First-principles data

atomic O adsorbed on α-cristobalite SiO2(101) with 4.9 Cl per nm², coverage 0.61 per nm² | rev-vdW-DF2//r2SCAN+rVV10 (remark: not checked against measurements; at best metastable, as a reacted form is lower in r2SCAN+rVV10; a bond of the surface opens) | adsorption energy (negative if bound) -1.28 eV | adsorption energy (against half a free O2 molecule) 1.80 eV
butanal adsorbed on Si(100)-(2×1), with one OH and one H on each dimer, and every OH on the same side of the row, coverage 0.85 per nm², intact | r2SCAN+rVV10 (remark: not checked against measurements; at best metastable, as a reacted form is lower in r2SCAN+rVV10) | adsorption energy (negative if bound) -0.67 eV